a free-standing (112) film of 8 cation layers cut from tetragonal (P42/nmc) Hf0.5Zr0.5O2, indexed on a 3.6 × 3.6 × 5.2 Å cell, Hf and Zr in alternate planes, with 2 × (O replaced by 2 F) on each face per 37 Å² cell | r2SCAN+rVV10 (remark: not checked against measurements) | surface stress along the cell's 5.06 Å edge (positive if tensile) -1.19 N/m | surface stress perpendicular to the cell's 5.06 Å edge (positive if tensile) -0.41 N/m | magnitude of the shear surface stress along the cell's 5.06 Å edge 0.05 N/m